Compound	System	Functional	Remark	Binding energy Eb of the carbon 1s level with respect to the vacuum level of the surface without adsorbates (calibrated to one measured line) [eV]
α-cristobalite SiO₂(101) with 4.9 Q³ silanols/nm²	C atom (in C6H16HfN2; bonded to 2 H, N and C; one of 2 alike) of the adsorbed product of the step O-Hf(NEtMe)3* + H → O-Hf(NEtMe)2* + HNEtMe (earlier: Hf(NEtMe)4 binds at O-H and loses NEtMe as HNEtMe), coverage 0.61 per nm²	r2SCAN ΔSCF on r2SCAN+rVV10 geometries	its lab check passed, but had no case like this; the product may have lower forms	290.84